* MoSSe, freestanding sheet, uniaxial strain εyy = +1.6%, y in-plane and ⊥ shortest lattice vector: DFT-PBE hole effective mass (harmonic mean over directions) 3.657 m_0, energy relative to the unstrained structure 2.537 meV atom⁻¹, uniaxial stress (tension positive) 1.723 N/m